Simulation summary

AuNiPd6 (space group P4/mmm, No. 123), spins alternating (110) planes by PBEsol -> average DOS within approximately ±0.4 eV of the Fermi level 1.572 states/eV per atom, highest spin moment of any atom 0.760 μ_B, total energy relative to the FM-initialised calculation 41.92 meV per Ni atom
CrFeH (space group Pmma, No. 51), -0.75% biaxial strain in the (100) plane by r²SCAN -> average DOS within approximately ±0.2 eV of the Fermi level 0.720 states/eV per atom, E_strained − E_unstrained 1.657 meV/atom, average in-plane stress (tensile positive) -4.678 GPa